First-principles data

[r²SCAN] monoclinic Ag₃GeSe₂S₂ in C2: spectral position of the reflectivity minimum = 440 nm, reflectivity at the bottom of the spectral dip = 18 %
[r²SCAN] SrPtP in P213: average QTAIM charge of Sr = 1.41 e, average QTAIM charge of Pt = -0.89 e, average QTAIM charge of P = -0.52 e